Calculated properties

Formula & Space group & Case & Functional & Remark & Result \\
\hline
the aqueous cleavage of the W-O bond of WO2(OH)-OWO2OH (a cluster model of WO3) by F⁻ & - & 4 further explicit waters, etchant at 1 mol/L, a path on which the metal first binds the new group & ωB97M-V/SMD//B3LYP-D4 & this method missed its lab check; the change with temperature is unreliable; the metal has fewer neighbors than in many solids, so may react far more easily than its film; the metal may hold too few waters; ωB97M-V's barriers on metals are below measured ones; forms with a further bridge, which can be much lower, were left out & Gibbs free energy barrier at 80 °C (largest rise from the reactants or any preceding minimum) 42.2 kJ mol⁻¹; log10(k_Eyring/s⁻¹) per bond at 80 °C with 1 mol/L etchant 6.6 \\
CH3CH(CH2)CH3(ads) → CH3C(CH2)CH3(ads) + H(ads) on Al-terminated Ni2Al3(10-11) & - & - & rev-vdW-DF2 & not checked against measurements & reaction energy relative to isolated adsorbed species, without coadsorbate interactions -0.17 eV \\
interstitial H atom close to the interface of amorphous Al2O3 with single-layer WSe2 & - & 0.4 Å into the monolayer WSe2 from interface 2, bonded to 1 O at charge +1, bonded to 2 Al at charge -1 & HSE06+D3(BJ) & one site in one model; its depth differs with its charge; this method missed its lab check & U_eff = E(q+1) + E(q−1) − 2E(q) at q = 0 -2.49 eV \\
vacant O site near the boundary between non-crystalline ZrO2 and non-crystalline Al2O3 & - & 2.0 Å into the amorphous ZrO2 from interface 1, at a site bonded to 3 Zr & r²SCAN & one site in one model; a metastable level in HSE06; the glass itself may hold the carrier; a nearby site is lower; a lower state of another sort isn't counted; the same calculation in HSE06 missed its lab check & +1/0 trap level above the valence band edge of amorphous ZrO2 3.51 eV \\
bare (0001)-oriented Ru & - & band of the symmetric N-C stretch of CH3 bonded to N (one mode per cell) at the reacting site before the step NMe2* + H* → HNMe2 (earlier: HNMe2 dissociates at a bond to H), 1.0 nm² cell & rev-vdW-DF2 & not checked against measurements & infrared intensity per cell for polarization perpendicular to the surface 5.2 km/mol \\
cubic HfN (hafnium nitride) & Fm-3m, #225 & free-standing wire, 0.8 nm across and running along [110],, 14 atoms per repeat, as Hf7N7, in a competing spin state with moments of up to 0.37 μB that sum to 0.41 μB & RPBE on rescaled r²SCAN geometries & not checked against measurements; another spin state competes & area-normalized axial ballistic conductance of the wire at 300 K 0.510 ×10¹⁵ S/m² \\
O transport along the Σ7 symmetric tilt grain boundary of fcc Cu (boundary plane (321), tilt axis [-111]) & - & - & RPBE & the same calculation in r2SCAN missed its lab check & interstitial O migration energy along [-111] 0.49 eV; interstitial O migration energy along [1-45] 0.49 eV \\
trigonal Cu2Al3 intermetallic & P-3m1, #164 & free-standing wire, 0.61 nm across and running along [0001],, 10 atoms per repeat, as Al6Cu4 & r²SCAN & partly reconstructed from the ideal cut & average change in bond distances from the unrelaxed bulk cut to the optimized geometry -1.0 %; largest center-to-center distance between atoms across the nanowire 4.8 Å \\